Calculated properties

Task: estimate the PET-MAD, in a cluster expansion on structures that the potential relaxed and DFT didn't result for CaCu2Si2 (I4/mmm) (pair: Cu Si).
Answer: critical temperature for disordering predicted by a machine-learned interatomic potential's cluster expansion 2740 K, cluster-expansion antisite content at 1000 K based on a machine-learning force field 0.0 % and E_ord (MLIP-CE) 168 meV per atom

Q: What does PET-MAD, in a cluster expansion on structures that the potential relaxed and DFT didn't give for ordered CdSb0.5As0.5 (Pca21) (pair: As Sb)?
A: The critical temperature for disordering predicted by a machine-learned interatomic potential's cluster expansion is 220 K, the temperature for complete loss of chemical long-range order from an MLIP cluster expansion (CE) is 220 K, the cluster-expansion antisite content at 1000 K based on a machine-learning force field is 50 % and the E_ord (MLIP-CE) is 8 meV per atom.

Task: estimate the PET-MAD, in a cluster expansion on structures that the potential relaxed and DFT didn't result for ZrTaB4 (P6/mmm) (pair: Ta Zr) (remark: for two elements that lie mostly apart).
Answer: critical temperature for disordering predicted by a machine-learned interatomic potential's cluster expansion 610 K and temperature for complete loss of chemical long-range order from an MLIP cluster expansion (CE) 650 K